Calculated properties

crystal & symmetry & system & theory & remark & activation energy for diffusion with a frozen-in vacancy concentration [eV] \\
\hline
TaN & P-62m & W migration by the vacancy mechanism, on Ta's site, paired with a vacancy of Ta & RPBE on r2SCAN geometries & the same calculation in r2SCAN missed its lab check; may not be converged with the cell's size; a lower path may be missing & 3.81 \\
TiAlN2 & I41/amd & Os migration by the vacancy mechanism, an ordered alloy, on N's site, paired with a vacancy of N & optB86b-vdW on r2SCAN geometries & the same calculation in r2SCAN missed its lab check & 2.22 \\
IrSi & #62 & vacancy-mediated migration of antimony, Si-site species + V_Si pair, cell setting with b < a < c & r2SCAN & this method missed its lab check; an upper bound & 1.05 \\
MoP & #187 & vacancy-mediated migration of rhenium, substitutional on the Mo site, paired with V_Mo & RPBE on r2SCAN geometries & the same calculation in r2SCAN missed its lab check & 3.71 \\
Pd2Si & #189 & vacancy-mediated migration of aluminum, substitutional on the Pd site, paired with V_Pd & PBEsol on r2SCAN geometries & the same calculation in r2SCAN missed its lab check & 1.12 \\
IrO2 & #136 & vacancy-mediated migration of sodium, substitutional on the Ir site, paired with V_Ir & r2SCAN & this method missed its lab check; a structure wasn't relaxed in its final electronic state; a saddle isn't fully relaxed & 3.97 \\
Ni2Al3 & #164 & vacancy-mediated migration of lanthanum, substitutional on the Al site, paired with V_Al & r2SCAN & this method missed its lab check & -0.22 \\
MoC & #187 & vacancy-mediated migration of iron, substitutional on the C site, paired with V_C & r2SCAN & this method missed its lab check; a lower path may be missing & 2.35 \\
Mo3Al & #223 & vacancy-mediated migration of cadmium, substitutional on the Mo site, paired with V_Mo & PBEsol on r2SCAN geometries & the same calculation in r2SCAN missed its lab check; an upper bound & 2.40 \\
NbB2 & #191 & vacancy-mediated migration of lanthanum, substitutional on the Nb site, paired with V_Nb & RPBE on r2SCAN geometries & the same calculation in r2SCAN missed its lab check & 5.53 \\
NiSi & Pnma & Sc migration by the vacancy mechanism, on Ni's site, paired with a vacancy of Ni, axes b < a < c & optB86b-vdW on r2SCAN geometries & the same calculation in r2SCAN missed its lab check; an upper bound & 1.44 \\
NbC & Fm-3m & In migration by the vacancy mechanism, on Nb's site, paired with a vacancy of Nb & optB86b-vdW on r2SCAN geometries & the same calculation in r2SCAN missed its lab check; an upper bound & 3.92 \\
NbSi2 & #180 & vacancy-mediated migration of aluminum, substitutional on the Si site, paired with V_Si & r2SCAN & this method missed its lab check & 0.86 \\
ZrC & #225 & vacancy-mediated migration of gold, substitutional on the Zr site, paired with V_Zr & RPBE on r2SCAN geometries & the same calculation in r2SCAN missed its lab check; an upper bound; a lower path may be missing & 1.74 \\
WC & P-6m2 & Os migration by the vacancy mechanism, on W's site, paired with a vacancy of W & PBEsol on r2SCAN geometries & the same calculation in r2SCAN missed its lab check & 3.98 \\
AuAl2 & Fm-3m & Nb migration by the vacancy mechanism, on Al's site, paired with a vacancy of Al & PBEsol on r2SCAN geometries & the same calculation in r2SCAN missed its lab check & 0.94 \\
NiSi2 & Fm-3m & Co migration by the vacancy mechanism, starting from Co on Si's site and a vacancy of Si, whose lowest pair has Co moved to Ni's site & PBEsol on r2SCAN geometries & the same calculation in r2SCAN missed its lab check; an upper bound & 1.68 \\
IrAl & #221 & vacancy-mediated migration of zinc, substitutional on the Al site, paired with V_Al & r2SCAN & this method missed its lab check; the ideal crystal is unstable in this method; an upper bound & 2.61 \\
RuTi & Pm-3m & Ag migration by the vacancy mechanism, on Ti's site, paired with a vacancy of Ti & RPBE on r2SCAN geometries & the same calculation in r2SCAN missed its lab check; may not be converged with the cell's size; an upper bound & 2.71 \\
RuAl & Pm-3m & Zr migration by the vacancy mechanism, on Al's site, paired with a vacancy of Al & RPBE on r2SCAN geometries & the same calculation in r2SCAN missed its lab check; a structure wasn't relaxed in its final electronic state; an upper bound; the vacancy wasn't relaxed in its final electronic state & 2.87 \\
RhAl & #221 & vacancy-mediated migration of lanthanum, substitutional on the Rh site, paired with V_Rh & optB86b-vdW on r2SCAN geometries & the same calculation in r2SCAN missed its lab check; may not be converged with the cell's size; an upper bound & 2.62 \\
OsAl & #221 & vacancy-mediated migration of scandium, starting from Sc_Os + V_Os, lowest-energy pair with Sc moved to the Al site & r2SCAN & this method missed its lab check; an upper bound & 2.65 \\
Mo2C & Pbcn & Ag migration by the vacancy mechanism, on Mo's site, paired with a vacancy of Mo, axes a < c < b & PBEsol on r2SCAN geometries & the same calculation in r2SCAN missed its lab check & 2.59 \\
Mo3Si & #223 & vacancy-mediated migration of gold, substitutional on the Mo site, paired with V_Mo & r2SCAN & this method missed its lab check; an upper bound & 1.59 \\